Q: What does ωB97M-V//ωB97X-D3(BJ) give for the gas-phase ion-pair formation e⁻ + TiCl3I → TiCl3⁺ + I⁻ + e⁻ (remark: not checked against measurements)?
A: The thermochemical threshold energy at 0 K is 8.27 eV.